adsorbed CF4 on bare Rh(111), coverage 1.01 per nm², intact | vdW-DF2 (remark: the same calculation in r2SCAN+rVV10 missed its lab check) | adsorption energy (negative if bound) -0.18 eV